Calculated properties

- CdSe (P63mc), wurtzite structure, in tension along [0001], other stresses relaxed: r2SCAN meta-GGA true tensile stress (at 1% tensile strain) 0.60 GPa, true tensile stress (at 2.5% tensile strain) 1.51 GPa, true tensile stress (at 5% tensile strain) 3.08 GPa, true tensile stress (at 7.5% tensile strain) 4.69 GPa, true tensile stress (at 10% tensile strain) 6.21 GPa, true tensile stress (at 12.5% tensile strain) 7.56 GPa